Computed values

[r²SCAN+rVV10//rev-vdW-DF2] loss of one Br atom from adsorbed SiBr3Cl to the surface, forming SiBr2Cl* and Br*, on Si-terminated MoSi2(112) in the tetragonal phase (remark: the same calculation in rev-vdW-DF2 missed its lab check): activation barrier relative to the adsorbed reactant = 0.53 eV, transition-state energy relative to the gas-phase reactant = -0.02 eV
[r²SCAN] amorphous indium-gallium oxide (3:1 In:Ga), In atom (bonded to 6 O; 3.55 Å from the defect) at interstitial H (charge +1; as a hydroxyl; nearest metals In at 2.7 Å, In at 2.8 Å, In at 2.8 Å, Ga at 3.0 Å and In at 3.2 Å) (remark: not checked against measurements; a learned potential made the glass; includes a lasting rearrangement of the glass; without the cell's charged background, about 0.2 eV higher per unit of positive charge; with the core hole its sign may differ): In 1s binding energy shift in the initial-state approximation, relative to the In mean in the pristine film = -0.31 eV, initial-state In 1s core-level binding energy shift relative to the same atom in the defect-free structure = -0.02 eV
[r²SCAN+rVV10] ferroelectric HfO2 (space group Pca2_1) doped with yttrium at 12.5% of the cation sites in clusters of neighboring atoms and compensated by vacancies at 3.12% of the oxygen sites, variable-cell relaxation to zero stress, Hf28Y4O62 supercell: volume per cation = 33.81 Å³, mean polar displacement of the anions from their fluorite sites = 0.225 Å
[r²SCAN] the Si vacancy on Lu/Si-terminated CrB-type LuSi(001), ideal cut (remark: not checked against measurements; may include the magnetism of the slab's underside; uses lower magnetic states in which it wasn't relaxed; this ideal face wouldn't be stable in equilibrium): Vineyard hopping prefactor ν, [100] direction = 32 THz, TS imaginary frequency, magnitude, [100] direction = 2.2 THz
[r²SCAN] V_O near the interfaces of a HfO2/SiO2 bilayer on Si(001), 0.2 Å into the Si from interface 4, the lower (001) face of Si against SiO2, at a site bonded to 2 Si, Fermi level at the VBM of Si, against O2 molecules (remark: one site in one model; not checked against measurements): defect formation energy in charge state 0 = 4.69 eV, defect formation energy in charge state -1 = 6.99 eV, defect formation energy in charge state -2 = 8.04 eV
[harmonic transition-state theory on rev-vdW-DF2] the reaction Ru(cymene)(chd)* → Ru(chd)* + cymene* on Ru(10-15), chd: 1,3-cyclohexadiene, cymene: p-cymene (remark: this method missed its lab check on barriers; the barrier may be far too high, as the path may not begin at the reactant's lowest pose): log10 of the forward rate constant in s⁻¹ at 200 °C = 2.6, log10 of the forward rate constant in s⁻¹ at 300 °C = 4.4, log10 of the forward rate constant in s⁻¹ at 400 °C = 5.6, lg(k_rev/s⁻¹) at 300 °C, site-normalised, unit coverages = -0.6, log10 of the reaction probability per gas-surface collision at 300 °C = 0.0
[GGA-PBEsol] GaAs (F-43m, No. 216), pure shear stress on the (001) plane in the [110] direction: Cauchy shear stress τ under 1.4% shear deformation = 0.78 GPa, Cauchy shear stress τ under 3.5% shear deformation = 1.91 GPa, Cauchy shear stress τ under 7% shear deformation = 3.76 GPa, Cauchy shear stress τ under 10.5% shear deformation = 5.48 GPa, Cauchy shear stress τ under 14% shear deformation = 6.96 GPa, Cauchy shear stress τ under 17.5% shear deformation = 8.18 GPa
[r²SCAN] N_O defect in a-Ga-Zn-O (Ga/Zn = 1/1), first shell of the O site before the defect is introduced: Ga at 1.83 Å, Zn at 1.97, 2.07 and 2.31 Å (remark: a learned potential made the glass; not checked against measurements, and a related check on crystals missed; a single hole may be bound too weakly; one site in one model): effective U parameter (correlation energy) = 0.57 eV
[r²SCAN on r²SCAN+rVV10 geometries] amorphous SiO2 surface with OH at an areal density of 4.1 nm⁻², N atom (bonded to 2 C and Zr; one of 3 alike) of intact adsorbed Zr(NMe2)4, adsorption density 0.69 nm⁻² (remark: one small patch, and a learned potential made the glass; the surface is metastable, as it has a lower form; at best metastable, as a reacted form is lower): Bader effective charge of nitrogen in the ground state = -1.27 e, Bader charge of N with the core hole (hole charge included) = -1.21 e, adsorbate Bader electron gain in the core-hole state (overstates charge transfer) = 0.08, initial-state N 1s CLS range over like atoms (max − min) = 0.13 eV
[ωB97X-D3(BJ)] reactant complex of the gas-phase oxidative addition RhCp + CH4 → RhH(CH3)Cp, triplet electronic state: r(C–H) of the scissile bond = 1.12 Å, Mayer bond order for the carbon–hydrogen bond that undergoes cleavage in the reaction = 0.89, r(Rh–C) for the bond made in the reaction = 2.43 Å, Mayer bond index of the Rh-C bond that the reaction creates = 0.24, r(Rh–H) for the bond made in the reaction = 2.07 Å, Mayer bond index of the Rh-H bond that the reaction creates = 0.12
[DD-r²SCAN] beta-Si3N4 (P6_3/m, No. 176), titanium-for-silicon substitution, charge-state-specific ground-state geometry (remark: not checked against measurements): ε(−/2−) − E_v = 5.97 eV, rate of change with pressure of E_T − E_V for the (-1/-2) level = 14 meV/GPa, shift per unit pressure of the (-1/-2) trap depth measured from the conduction band edge, E_C − E_T = 0 meV/GPa
[r²SCAN+rVV10//rev-vdW-DF2] the reaction CH3CH(CH)OH* → CH3C(CH)OH* + H* on Rh(111) (remark: the same calculation in rev-vdW-DF2 missed its lab check; the slab's lower magnetic state isn't used): activation barrier relative to the adsorbed reactant = 0.50 eV